First-principles data

PBEsol+DMFT at 600 K, paramagnetic predicts that MnSiO3 (space group R-3) (double counting: following, kelvin: 600) has a computed energy gap of the paramagnetic state from dynamical mean-field theory of 5.5 eV, a largest persistent on-site moment along one axis in the paramagnetic DMFT solution of 4.8 μ_B and a max. local √⟨m_z²⟩ (DMFT) of 4.86 μ_B.